Simulation summary

When Na₂PtS₂ (space group Cmc2₁) is calculated with r2SCAN shifted to the HSE06 gap, the refractive index in the long-wavelength limit is 2.39, the electronic dielectric constant is 5.70, the index of refraction n for 589 nm light is 2.57, the Δn(λ → ∞) is 0.529, the birefringence at 589 nm is 0.651 and the E_onset (direct absorption, α = 1/μm) is 2.92 eV. We ran r2SCAN+rVV10 shifted to the HSE06 gap on CsPr₂Ag₃Te₅ (space group Cmcm) and found that its refractive index in the long-wavelength limit is 2.92, its electronic dielectric constant is 8.55, its index of refraction n for 589 nm light is 3.73, its Δn(λ → ∞) is 0.180, its birefringence at 589 nm is 0.236 and its E_onset (direct absorption, α = 1/μm) is 2.03 eV. When Sr₂GdMoO₆ (space group P2₁/c) is calculated with r2SCAN+U shifted to the HSE06 gap, the refractive index in the long-wavelength limit is 2.17, the electronic dielectric constant is 4.70, the index of refraction n for 589 nm light is 2.25, the Δn(λ → ∞) is 0.056, the birefringence at 589 nm is 0.104 and the E_onset (direct absorption, α = 1/μm) is 2.05 eV. We ran r2SCAN+rVV10 shifted to the HSE06 gap on Ac₂GeBr₂ (space group P3̄m1) and found that its refractive index in the long-wavelength limit is 3.03, its electronic dielectric constant is 9.20, its index of refraction n for 589 nm light is 2.58, its Δn(λ → ∞) is 0.564, its birefringence at 589 nm is 0.782 and its E_onset (direct absorption, α = 1/μm) is 0.93 eV.